Simulation summary

AuInTe2 in P1 / rVV10 / computed band gap: 0.2 eV
In2S2Se in R-3m / PET-OMat-S+D3(BJ) (machine-learned potential) / E_form: -0.6 eV per atom
rhombohedral Sr-Sc compound Sr2Sc in R-3m / DFT-PBEsol / E_form: 0.3 eV per atom
Ag2Al2SSe3 in C2 / DFT (r2SCAN) / unit cell dimension a: 12.23 angstrom / b: 5.989 angstrom / lattice parameter c: 5.880 angstrom / theoretical density: 4.723 g/cm³ / mean distance to the closest neighbouring atom: 2.384 angstrom / lattice angle β of the conventional cell: 118.4 degrees
Be3HgTe4 in P-43m, +3% biaxial strain in the (110) plane / DFT-PBEsol (remark: without LO-TO splitting) / highest-frequency Γ mode without LO–TO splitting: 463 cm⁻¹
tetragonal W-Rh-Zn compound W2Rh3Zn in P4/mmm / MS2 / average volume per atom: 14 Å3/atom
tetragonal Sr-Ti-Pt-In compound SrTiPt2In in I-4m2, with the lattice vectors of SrTiPt2Al / DFT-PBEsol / density of states N(E) averaged over approximately EF ± 0.2 eV: 0.987 states/eV per atom
orthorhombic Ti-Co-Ir-Al compound TiCoIrAl in Pmmm, with the lattice vectors of TiCoNiAl / DFT-PBEsol / total magnetic moment per atom: 0.2 Bohr magnetons per atom
trigonal Sc2O2S in P-3m1 / TASK / CBM effective mass: 0.83 m₀
monoclinic Sc3LuN2O3 in Cm / DFT-PBEsol (remark: doubtful) / hole effective mass mh* harmonically averaged over directions: 3.051 m₀
monoclinic yttrium silver selenide (YAgSe2) in C2, with the lattice vectors of YAgS2 / r2SCANh / computed band gap: 1.5 eV
tetragonal manganese silver sulfide (MnAg3S4) in I-42m / DFT-PBEsol / computed band gap: 0.0 eV
cubic lanthanum scandium fluoride (LaScF6) in Fm-3m / BEEF-vdW / computed smallest valence-to-conduction band gap at the same k-point: 6.130 eV
tetragonal Cu-Au-In compound Cu2AuIn in P4/mmm / optPBE-vdW (remark: without LO-TO splitting) / highest-frequency Γ mode without LO–TO splitting: 171 cm⁻¹
cubic gadolinium scandium oxide (Gd3ScO) in Pm-3m, (001)-plane biaxial strain: +2.4% / PBEsol+SOC (remark: not the ground state) / total magnetic moment per atom: 4.3 Bohr magnetons per atom
tetragonal scandium gallium aluminum nitride (ScGaAlN3) in I4mm / DFT-PBEsol / Debye characteristic temperature from elastic data: 845.2 K
triclinic AlGaInBAs2N2 in P1 / TASK (remark: doubtful: the gap is so narrow that the bands may be inverted) / hole effective mass mh* harmonically averaged over directions: 0.427 m₀
trigonal Zn5MgS3Se3 in P3m1 / r2SCAN+D3(BJ)-ATM / hole effective mass mh* harmonically averaged over directions: 0.405 m₀
tetragonal ScInB2N4 in I-42m / PET-OMAD-S (machine-learned potential) / bulk modulus K: 213 GPa
tetragonal Ca3BN3 in P4/mmm / hybrid DFT (HSE06) (remark: without LO-TO splitting) / highest-frequency Γ mode without LO–TO splitting: 1743 cm⁻¹
Ti3Nb3C4N2 in P4mm / DFT-PBEsol / minimum optical phonon frequency ω_min at the Γ point (imaginary modes negative): 112.9 cm⁻¹
tetragonal lutetium silver gallium sulfide (LuAg2GaS4) in I-4 / hybrid DFT (HSE06) / average volume per atom: 24 Å3/atom
hexagonal iron gallium silicide (FeGa2Si) in P6_3/mmc / HISS / minimum optical phonon frequency ω_min at the Γ point (imaginary modes negative): 107.2 cm⁻¹
orthorhombic magnesium vanadium oxide (Mg3V2O8) in Cmce, uniaxially strained by +1.2% along [001] / DFT-PBEsol / energy difference ΔE with respect to the unstrained lattice: 0.788 meV/atom / uniaxial stress (+ tensile, − compressive): 1.889 GPa
orthorhombic gallium indium phosphide (GaIn2P3) in Imm2 / PET-MAD-S 1.6 (machine-learned potential) / polycrystalline shear modulus in the Voigt-Reuss-Hill approximation: 36.62 GPa / VRH-averaged elastic modulus E: 93.26 GPa / Poisson's ratio (Voigt–Reuss–Hill average): 0.273 / estimated Vickers hardness (empirical correlation): 5.530 GPa / speed of sound (longitudinal, polycrystalline): 5.071 km s⁻¹ / speed of sound (shear waves, polycrystal): 2.832 km s⁻¹
TaVB4 in P6/mmm, 2 + 2 superlattice / DFT (r2SCAN) / density of states N(E) averaged over approximately EF ± 0.4 eV: 0.360 states/eV per atom
rhombohedral Nb-Ta-Mo compound Nb3Ta2Mo2 in R-3m / PET-OMAD-S (machine-learned potential) / polycrystalline shear modulus in the Voigt-Reuss-Hill approximation: 47.93 GPa / VRH-averaged elastic modulus E: 132.3 GPa / stiffness matrix element C11: 240.1 GPa / stiffness matrix element C12: 152.1 GPa / stiffness matrix element C13: 155.3 GPa / stiffness matrix element C33: 245.6 GPa
Ba2NaO3 in Immm / hybrid DFT (HSE06) / minimum optical phonon frequency ω_min at the Γ point (imaginary modes negative): -295.6 cm⁻¹
SrBa3S4 in P4/mmm / DFT-PBEsol / εs: 14
tetragonal hafnium tantalum vanadium carbide (HfTa2V3C6) in P4mm / PET-MAD-S 1.6 (machine-learned potential) / bulk modulus K: 245 GPa
orthorhombic magnesium lithium telluride (MgLiTe2) in Amm2 / DFT (LDA) / average volume per atom: 26 Å3/atom
monoclinic La2Y2ON3 in Pm / PBEsol+SOC / density of states N(E) averaged over approximately EF ± 0.2 eV: 0.182 states/eV per atom